Calculated properties

crystal	symmetry	system	method	remark	Debye temperature from elastic wave velocities [K]
Ti₃SnN	Cmcm, #63	-	PBEsol	-	461.8
Al₆N₅Sb	R3, #146	-	r²SCAN	-	648.3
rock-salt PuSb	-	-	LDA	-	197.9
YAgCd	C2/m, #12	-	r²SCAN	doubtful: it relaxed to a cell whose proportions differ from the given one's by over 8%	176.4
ordered Sn₀.₅Si₀.₅O₂	Cmmm, #65	-	r²SCAN	-	753.4
KHfS2	R-3m	-	LDA	-	335.8
Co₂N	Pnnm, #58	-	PBEsol	-	560.1
TiRhPtCu	Pmmm, #47	-	HISS	-	410.2
PbSbAsO₆	P312, #149	on the lattice of BaSbAsO6	r²SCAN	-	347.6
MgHgCdS₃	P3m1, #156	-	PBEsol	-	214.6
VFeCoNi	Pmmm, #47	-	PBEsol	doubtful	589.7
Ti₅Ru₆Al	Immm, #71	-	r²SCAN	-	509.1
WSb4	C2/c	-	PBEsol	-	204.3
Nb₃CAs	Cmcm, #63	-	r²SCAN	-	432.2
Ca₂SbH	P4/nmm, #129	-	r²SCAN	-	350.0
MnRhCoAl	F4̄3m, #216	-	r²SCAN	-	510.2
U3Si	I4/mmm	-	MACE-MPA-0 (machine-learned potential)	-	219.0
Au₂WSe	R3̄m, #166	-	PBEsol	-	168.9
In₄P₂NSb	Pmm2, #25	-	r²SCAN	-	274.9
MgCuGaTe₃	Cm, #8	on the lattice of MgCuInTe3	r²SCAN	-	214.2